compound & case & method & remark & d$_{avg}$ of the bonds involved in the stretching mode [angstrom] \\
\hline
alpha-cristobalite SiO$_{2}$ (101) surface carrying 4.9 × 10¹⁴ single silanols/cm² & band of the Si-O stretch of OH bonded to Hf and Si (one mode per cell) at the reacting site after the step Hf-O-H* + SiH3(NiPr2) → Hf-O-SiH3* + HNiPr2 (earlier: HfCl4 binds at O-H and loses Cl as HCl, then H2O replaces the grafted group's Cl with OH, releasing HCl (three times)), 1.6 nm² surface cell & rev-vdW-DF2 & the product may have lower forms & 1.682 \\